Computed values

| Formula | Symmetry | Case | Functional | Remark | Result |
|---|---|---|---|---|---|
| Si4O5N2 in non-crystalline form | - | one N2 molecule, most stable location in one simulation box, center-to-nearest-atom distance in undisturbed glass: 2.83 Å, shortest contact: N···O 2.75 Å | PBE0-D3(BJ) on r2SCAN+rVV10 geometries | not checked against measurements; a learned potential made the glass | solution energy (from the free gas, negative if bound) -0.07 eV |
| interstitial Cd in a-SiCN:H with 39 at.% H | - | q = +1, EF = Eg/2 above the VBM, average of the lowest-energy sites of all cells | PBEsol on r2SCAN geometries | not checked against measurements; the glass is a bond-switching model; the glass settled further in some cells | solution energy (against bulk Cd) 2.30 eV; solution energy (against a free Cd atom) 1.11 eV |
| tetragonal Mo1 Si2 | No. 139 | Al(Si) center, Δμi ≤ 0 and vacancy E_f ≥ 0 as the only bounds on the rich limits, no limits from other compounds | optB86b-vdW on r2SCAN geometries | not checked against measurements; may not be converged with the cell's size | solution energy (Mo-rich, Al from bulk Al) -0.66 eV; solution energy (Si-rich, Al from bulk Al) 0.03 eV |
| amorphous SiOₓ with x = 1.75 (modelled as Si40O70) | - | one Ar atom, at one cell's lowest site, centred 3.38 Å from the nearest atom of the undisturbed glass, closest contact Ar to O 3.41 Å | rev-vdW-DF2 on r2SCAN+rVV10 geometries | not checked against measurements; the glass is a bond-switching model | solution energy (from the free gas, negative if bound) -0.26 eV |
| an extra Sn atom in hydrogenated amorphous silicon nitride (SiN:H) with 20% H | - | charge +3, Fermi level at mid-gap, mean over cells' lowest sites | PBEsol on r2SCAN geometries | not checked against measurements; the glass is a bond-switching model; charge or spin leaves the guest in some cells; the guest binds to a flaw of the glass in some cells | solution energy (against bulk Sn) 5.05 eV; solution energy (against a free Sn atom) 1.48 eV |
| orthorhombic Rh1 Si1 | No. 62 | B(i) center, most stable site, B taken from α-rhombohedral B | r2SCAN+rVV10 on rescaled r2SCAN geometries | not checked against measurements | solution energy (without zero-point energy) 1.40 eV |
| tetragonal Mo2 N1 | No. 141 | Co(N) center, Δμi ≤ 0 and vacancy E_f ≥ 0 as the only bounds on the rich limits, no limits from other compounds | PBEsol on r2SCAN geometries | not checked against measurements; the host's order may not be its lowest; the perfect host can distort, which makes this less sure | solution energy (Mo-rich, Co from bulk Co) 3.63 eV; solution energy (N-rich, Co from bulk Co) 4.22 eV |
| cubic Pd | No. 225 | H(i) center, most stable site with zero-point energy, H next to 6 Pd, H taken from H2 gas | r2SCAN meta-GGA | run without spin, though r2SCAN would give the crystal moments | solution energy (with zero-point energy) -0.17 eV |